{"formula": "LaCeMn2Sb2O2", "sg": "P4mm", "xc": "r²SCAN", "enthalpy of formation [eV atom⁻¹]": -1.99}
{"formula": "La3Cu2Zn2P4", "sg": "P-3m1", "xc": "r²SCAN", "real part of the relative permittivity at 633 nm": 7.9, "imaginary part of the dielectric constant at a wavelength of 633 nm": 13}
{"formula": "ZnGeSe2", "sg": "R3m", "xc": "r²SCAN+rVV10 shifted to the HSE06 gap", "computed E_onset − E_g [eV]": 0.19, "optical absorption edge at 10 μm⁻¹ (direct transitions only) [eV]": 2.36, "direct absorption coefficient at 589 nm [per μm]": 2.8, "maximum theoretical PV efficiency for a 0.5-micrometer-thick absorber (direct absorption only) [%]": 23.3}
{"formula": "GeP2", "sg": "Pa-3", "xc": "r²SCAN", "L*": 76, "CIE a*": 4, "CIELAB b*": -1, "chroma (C*_ab)": 4}
{"formula": "YPd2Au3", "sg": "Imm2", "xc": "r²SCAN", "real part of the relative permittivity at 633 nm": -5.7, "imaginary part of the dielectric constant at a wavelength of 633 nm": 24}
{"formula": "ZrTi2Fe", "sg": "P4/mmm", "xc": "r²SCAN", "local magnetic moment on Zr [μB]": 0.04, "local magnetic moment on Ti [μB]": -0.55, "local magnetic moment on Fe [μB]": 1.64}
{"formula": "Mg4Ag5In", "sg": "P4/mmm", "xc": "r²SCAN", "elastic shear modulus [GPa]": 27.4, "modulus of elasticity in tension [GPa]": 72.9, "lateral contraction ratio ν": 0.33, "crystal density [g/cc]": 6.77, "modulus of hydrostatic compression [GPa]": 71.3, "elastic anisotropy (universal index)": 2.6}
{"formula": "BaCuIn2Ge", "sg": "I4mm", "xc": "r²SCAN", "enthalpy of formation [eV atom⁻¹]": -0.44}
{"formula": "Au5Si", "sg": "P1", "xc": "r²SCAN", "Bader volume averaged over Au sites [Å3]": 20.2, "Bader volume averaged over Si sites [Å3]": 10.5}
{"formula": "Ca2Fe3O8", "sg": "P-1", "xc": "r²SCAN+U", "rate of change of the band gap with pressure [meV/GPa]": -16.0, "computed volumetric deformation potential of the energy gap [eV]": 1.74, "computed a_V (lowest direct gap) [eV]": 1.30, "d ln μ/d ln V of the magnetic moment μ": 0.23, "modulus of hydrostatic compression [GPa]": 109}
{"formula": "CaWB3", "sg": "P2_1/m", "xc": "r²SCAN", "average volume per atom [Å³ per atom]": 11.4}
{"formula": "BrF3", "sg": "Cmc2_1", "xc": "HSE", "computed min. direct gap [eV]": 4.38, "bandgap calculated with spin–orbit coupling (SOC) [eV]": 4.02}